DFT results

| compound | space group | system | functional | remark | result | expt. |
|---|---|---|---|---|---|---|
| Hf3 Se8 Ta1 | P-3m1, #164 | neutral tantalum-on-hafnium antisite (Ta<sub>Hf</sub>) (site 2 of 2), cell size N<sub>atoms</sub> = 36 | HSE06+D3(BJ) | - | mean density of states in a window of roughly ±0.4 eV centred on E<sub>F</sub> 0.269 states/eV per atom | - |
| Co2Pd5Ni5 | C2/m | neutral Ni vacancy (next to 4 Co, 2 Ni and 6 Pd), 36-atom cell | r2SCAN | - | mean density of states in a window of roughly ±0.4 eV centred on E<sub>F</sub> 0.979 states/eV per atom; spin polarisation of the electronic states near the Fermi level -72.75 %; total spin moment per cell 27.89 Bohr magnetons; maximum local spin moment 2.122 Bohr magnetons | - |
| C5 Nb2 Ti3 | R-3m, #166 | - | r2SCAN | - | mean density of states in a window of roughly ±0.4 eV centred on E<sub>F</sub> 0.281 states/eV per atom | - |
| Ca6 Mg2 Sr1 | P4/mmm, #123 | neutral calcium vacancy (V<sub>Ca</sub>) (site 2 of 3), cell size N<sub>atoms</sub> = 36 | r2SCAN+SOC | - | mean density of states in a window of roughly ±0.4 eV centred on E<sub>F</sub> 1.038 states/eV per atom | - |
| HfZr2CoNi2Al3 | Amm2 | - | HSE06 | - | mean density of states in a window of roughly ±0.4 eV centred on E<sub>F</sub> 0.454 states/eV per atom; highest Γ-point phonon frequency of the simulation cell 336.7 cm⁻¹; formation energy referenced to the P-62m phases of Zr<sub>3</sub>CoNi<sub>2</sub>Al<sub>3</sub> and Hf<sub>3</sub>CoNi<sub>2</sub>Al<sub>3</sub> 0.593 meV per atom | - |
| LaYOs4 | F-43m | - | MS-B86bl | - | mean density of states in a window of roughly ±0.4 eV centred on E<sub>F</sub> 1.106 states/eV per atom | - |
| Co9 Nb1 Ta1 Ti1 | Amm2, #38 | neutral cobalt vacancy (V<sub>Co</sub>) (next to 8 Co, 2 Nb and 2 Ti), cell size N<sub>atoms</sub> = 24 | PBEsol | - | mean density of states in a window of roughly ±0.4 eV centred on E<sub>F</sub> 1.251 states/eV per atom; spin polarisation of the electronic states near the Fermi level -9.16 %; total spin moment per cell 2.461 Bohr magnetons; maximum local spin moment 0.351 Bohr magnetons | - |
| In1 La7 | Fm-3m, #225 | gallium substitutional on indium (Ga<sub>In</sub>), sublattice concentration 1/4 | HSE06 | - | mean density of states in a window of roughly ±0.4 eV centred on E<sub>F</sub> 1.174 states/eV per atom | - |
| Ge1 Pt1 Sn1 | F-43m, #216 | aluminum substitutional on germanium (Al<sub>Ge</sub>), sublattice concentration 1/8 | HSE06 | doubtful | mean density of states in a window of roughly ±0.4 eV centred on E<sub>F</sub> 0.259 states/eV per atom | - |
| Ag4 Au4 Sn1 | I4/mmm, #139 | neutral silver vacancy (V<sub>Ag</sub>), cell size N<sub>atoms</sub> = 27 | HISS | - | mean density of states in a window of roughly ±0.4 eV centred on E<sub>F</sub> 0.228 states/eV per atom | - |
| Ag5 Co4 Cu3 | P3m1, #156 | gold substitutional on silver (Au<sub>Ag</sub>) (site 5 of 5), x_Au = 5% | PBEsol | - | mean density of states in a window of roughly ±0.4 eV centred on E<sub>F</sub> 0.731 states/eV per atom; spin polarisation of the electronic states near the Fermi level -52.06 %; total spin moment per cell 26.73 Bohr magnetons; maximum local spin moment 1.784 Bohr magnetons | - |
| Fe1 Pd14 Ta1 | P4/mmm, #123 | - | HSE06 | - | mean density of states in a window of roughly ±0.4 eV centred on E<sub>F</sub> 0.520 states/eV per atom; spin polarisation of the electronic states near the Fermi level -30.77 %; maximum local spin moment 3.861 Bohr magnetons | - |
| Fe1 Ga2 Mn1 Ru4 | P4/mmm, #123 | - | r2SCAN+rVV10 | - | mean density of states in a window of roughly ±0.4 eV centred on E<sub>F</sub> 0.599 states/eV per atom; maximum local spin moment 3.030 Bohr magnetons | - |
| C3 Mo2 Ta2 | P-1, #2 | - | PBEsol | - | mean density of states in a window of roughly ±0.4 eV centred on E<sub>F</sub> 0.401 states/eV per atom | - |
| Mo1 Nb3 S7 Se1 | R3m, #160 | neutral selenium self-interstitial (Se<sub>i</sub>), cell size N<sub>atoms</sub> = 36 | rVV10 | - | mean density of states in a window of roughly ±0.4 eV centred on E<sub>F</sub> 0.584 states/eV per atom | - |
| S4 Se4 Ta1 W3 | Cm, #8 | arsenic substitutional on selenium (As<sub>Se</sub>) (site 4 of 4), sublattice concentration 1/8 | rVV10 | - | mean density of states in a window of roughly ±0.4 eV centred on E<sub>F</sub> 0.318 states/eV per atom | - |
| C3 Hf1 Nb2 | P-3m1, #164 | zirconium substitutional on niobium (Zr<sub>Nb</sub>), sublattice concentration 1/8 | HSE06 | - | mean density of states in a window of roughly ±0.4 eV centred on E<sub>F</sub> 0.226 states/eV per atom | - |
| As5 Ca8 Se1 | I-4, #82 | neutral carbon in an interstitial position (C<sub>i</sub>), cell size N<sub>atoms</sub> = 28 | r2SCAN | - | mean density of states in a window of roughly ±0.4 eV centred on E<sub>F</sub> 0.180 states/eV per atom | - |
| Ba8Sr6Ir | R-3 | neutral C interstitial, 30-atom cell | PBEsol | - | mean density of states in a window of roughly ±0.4 eV centred on E<sub>F</sub> 1.194 states/eV per atom | - |
| In4AlN3P2 | R3m | C substituting for N (next to 4 In), 16.7% C | r2SCAN | - | mean density of states in a window of roughly ±0.4 eV centred on E<sub>F</sub> 0.134 states/eV per atom | - |
| Sc2SbSe | P-6m2 | Bi substituting for Sb, 1 in 12 | r2SCAN+D3(BJ)-ATM | - | mean density of states in a window of roughly ±0.4 eV centred on E<sub>F</sub> 0.473 states/eV per atom | - |
| Co1 Ni2 Pt1 | P4/mmm, #123 | iron substitutional on nickel (Fe<sub>Ni</sub>), x_Fe = 6.25% | r2SCAN | - | mean density of states in a window of roughly ±0.4 eV centred on E<sub>F</sub> 0.934 states/eV per atom; spin polarisation of the electronic states near the Fermi level -71.25 %; total spin moment per cell 34.22 Bohr magnetons; maximum local spin moment 3.120 Bohr magnetons | - |
| Mg5 Rh6 Sn1 | C2/m, #12 | neutral carbon in an interstitial position (C<sub>i</sub>), cell size N<sub>atoms</sub> = 36 | PBEsol | - | mean density of states in a window of roughly ±0.4 eV centred on E<sub>F</sub> 0.351 states/eV per atom | - |
| theta-MnN | I4/mmm | - | r2SCAN+rVV10 | - | mean density of states in a window of roughly ±0.4 eV centred on E<sub>F</sub> 0.305 states/eV per atom; maximum local spin moment 3.446 Bohr magnetons | MnN (θ, tetragonally distorted rocksalt, I4/mmm): ordered moment 3.3 μB (for Mn, 298 K, neutron powder diffraction) |
| Fe1 Ni5 | Amm2, #38 | neutral iron vacancy (V<sub>Fe</sub>), cell size N<sub>atoms</sub> = 36 | r2SCAN | - | mean density of states in a window of roughly ±0.4 eV centred on E<sub>F</sub> 1.026 states/eV per atom; spin polarisation of the electronic states near the Fermi level -70.97 %; total spin moment per cell 35.92 Bohr magnetons; maximum local spin moment 3.178 Bohr magnetons | - |
| Pt9 Y1 Zr2 | P4/mmm, #123 | niobium substitutional on zirconium (Nb<sub>Zr</sub>), sublattice concentration 1/4 | HSE06 | - | mean density of states in a window of roughly ±0.4 eV centred on E<sub>F</sub> 0.172 states/eV per atom | - |
| Mo1 Nb2 Se2 Te4 | P3m1, #156 | phosphorus substitutional on selenium (P<sub>Se</sub>) (site 2 of 2), x_P = 25% | HSE06 | - | mean density of states in a window of roughly ±0.4 eV centred on E<sub>F</sub> 0.450 states/eV per atom | - |
| Ge1 Ir4 La2 Sn3 | P-4m2, #115 | neutral germanium-on-tin antisite (Ge<sub>Sn</sub>) (4-fold site), cell size N<sub>atoms</sub> = 30 | r2SCAN | - | mean density of states in a window of roughly ±0.4 eV centred on E<sub>F</sub> 0.527 states/eV per atom | - |
| Ba3 Fe1 O9 Ta2 | P-3m1, #164 | neutral oxygen vacancy (V<sub>O</sub>) (next to 1 Fe and 1 Ta), cell size N<sub>atoms</sub> = 30 | r2SCAN | - | mean density of states in a window of roughly ±0.4 eV centred on E<sub>F</sub> 0.134 states/eV per atom; spin polarisation of the electronic states near the Fermi level -41.05 %; total spin moment per cell 7.439 Bohr magnetons; maximum local spin moment 3.555 Bohr magnetons | - |
| As1 C2 Se1 Sn4 | Amm2, #38 | - | HSE06 | - | mean density of states in a window of roughly ±0.4 eV centred on E<sub>F</sub> 0.230 states/eV per atom | - |
| Hf2 Si1 | I4/mcm, #140 | - | r2SCAN+SOC | - | mean density of states in a window of roughly ±0.4 eV centred on E<sub>F</sub> 0.414 states/eV per atom | - |
| C1 Nb1 Sn1 Ti1 | P-3m1, #164 | neutral titanium-on-niobium antisite (Ti<sub>Nb</sub>), cell size N<sub>atoms</sub> = 32 | r2SCAN+SOC | - | mean density of states in a window of roughly ±0.4 eV centred on E<sub>F</sub> 0.484 states/eV per atom | - |